Simulation summary

r2SCAN meta-GGA predicts that La3YIn4 in No. 123 has a cell parameter a of 3.880 Å and a c lattice constant of 15.85 Å.

r2SCAN meta-GGA predicts that V substituting for Nb (site 2 of 2) in Nb2TiSiC4 in P3m1 (1 in 8) has a cell parameter a of 3.307 Å, a c lattice constant of 10.75 Å, an average distance from the dopant site to its 4 nearest neighbors of 1.939 Å and a change in average atomic volume of -1.565 %.

HSE06 hybrid DFT gives Li2FeBr4 in No. 65 a cell parameter a of 7.784 Å, a b-axis length of 11.07 Å and a c lattice constant of 3.831 Å.

HSE06+D3 predicts that Nb2W2O11 in No. 166 has a cell parameter a of 5.632 Å, a c lattice constant of 25.59 Å, a theoretical density of 5.169 g/cc, an average nearest-neighbor distance of 1.808 Å and an average spacing between adjacent layers of 8.529 Å.

r2SCAN meta-GGA predicts that a Hf substitutional on Ca in CaPtAl in No. 129 (1 in 8) has a cell parameter a of 4.187 Å, a c lattice constant of 6.956 Å, an average distance from the dopant site to its 9 nearest neighbors of 3.049 Å and a change in average atomic volume of -3.304 %.

r2SCAN meta-GGA predicts that a Se substitutional on Br (23-fold site) in Sr7H12Br2 in No. 174 (1 in 4) has a cell parameter a of 10.01 Å, a c lattice constant of 4.025 Å, an average distance from the dopant site to its 23 nearest neighbors of 3.484 Å and a change in average atomic volume of -0.269 %.

r2SCAN meta-GGA predicts that B2PSb in No. 160 has a cell parameter a of 3.474 Å, a c lattice constant of 34.07 Å, a theoretical density of 4.878 g/cc, an average nearest-neighbor distance of 2.052 Å and a shortest interatomic contact of 1.932 Å.

r2SCAN meta-GGA predicts that Rh substituting for V in rutile VO2 in P42/mnm (1 in 8) has a cell parameter a of 4.561 Å, a c lattice constant of 2.840 Å, an average distance from the dopant site to its 6 nearest neighbors of 2.015 Å and a change in average atomic volume of 1.263 %.